Ag$_2$InGaSeTe$_3$ (space group P1) by DFT-HSE06 (remark: doubtful: it includes the strain energy of another functional's geometry) => mixing energy relative to Ag$_2$Ga$_2$SeTe$_3$ and Ag$_2$In$_2$SeTe$_3$ in the C2 structure 1.142 meV/atom